First-principles data

* C49-TiSi2, (110) surface plane, 6.8 Å thick layer: HSE06 hybrid DFT work function 3.3 eV [experiment: TiSi2 (Fddd): work function = 3.95 eV]
* W2MoCrN4 (P-6m2), (11-20) surface plane, 7.0 Å thick layer: WC work function 4.2 eV
* ScHf5C6, (010) film, about 10 Å thick ({110} on the underlying cubic axes), with Ta for the outermost Hf: DFT (PBEsol) work function 4.5 eV
* Sr2RhZn (R3m), (11-20) surface, 4.3 Å film: HSE12s (remark: doubtful) work function 2.7 eV
* SrPtAs (I41md), (100) surface plane, 12.8 Å thick layer: r2SCAN meta-GGA work function 3.2 eV
* HfNbSn2S8 (Pm), sheet, 2 layers: r²SCAN+D3(BJ) (remark: doubtful) work function 5.8 eV
* BeHfSi (P63/mmc), (11-20) surface plane, 7.4 Å thick layer: GAM work function 4.7 eV
* TiTa2W2Mo4 (C2/m), (100) surface, 6.4 Å film: r2SCAN meta-GGA work function 4.3 eV